First-principles data

With r²SCAN+rVV10, we obtain for a surface Mo atom (bonded to 10 Mo, and to O of the adsorbate; 0.1 Å above the adsorbate-free surface's top heavy atom; one of 2 alike) beside reacted MoOCl4 (split into ClMoO (on Mo) and 3 × Cl (on Mo)) on Mo(110) (clean surface) (areal coverage of 0.89 per square nanometer) (remark: other products may be lower) a shortest bond length Mo-Mo of 2.58 Å, a longest bond length Mo-Mo of 3.20 Å and a bond length Mo-O (to the adsorbate) of 2.11 Å.